{"formula": "gas-phase reaction Ti(NMe2)3(OAc) → Ti(NMe2)3 + OAc", "xc": "PBE0-D3(BJ)", "smallest Ti-O interatomic distance to the leaving ligand in the reactant [angstrom]": 2.117, "longest Ti-O bond length to the leaving ligand in the reactant [angstrom]": 2.198, "total Mayer-Wiberg bond order to the leaving ligand": 0.64, "Bader fragment charge of the leaving ligand before dissociation [e]": -0.76, "De to unrelaxed fragments [kJ/mol]": 527}